Simulation summary

Calculations on a sheet of Ge2TeSSe2 with DFT (r2SCAN) yield a near-Fermi-level density of states (DOS, window half-width ≈ 0.4 eV) of 0.284 states/eV per atom. Calculations on Ga substituting for Cd in CdHgTe2 [P-4m2] (1 in 8) with DFT (r2SCAN) (remark: doubtful) yield a substitution energy E_sub of 1.01 eV. With MACE-MPA-0+D3(BJ) (machine-learned potential), we obtain for AlGaO₃ [No. 6] an alloy formation enthalpy from the R3m parent compounds Al₂O₃ and Ga₂O₃ of 10.01 meV/atom. With DFT-PBEsol, we obtain for the (100) surface of LaSbTe [P4/nmm] (4.4 Å film) an electron affinity χ of 4.86 eV.